Simulation summary

Crystal  Case  Theory  Remark  Transition-state energy relative to that on the clean surface, both referenced to the gas phase [eV]
decomposition of adsorbed CO₂ to adsorbed CO and adsorbed O on silicon-terminated tetragonal MoSi₂(112) with 7.3 preadsorbed oxygen atoms per square nanometer  1.24 nm² of surface per periodic cell  rev-vdW-DF2  this method missed its lab check on clean surfaces' barriers; the layer has a lower arrangement that the search missed; the surface itself rearranges; counts from the reactant's rearranged layer; the top may be too high, as its layer is in a higher form than the reactant's; may include a further rebuilding of the surface; only an estimate, as no saddle converged  -0.63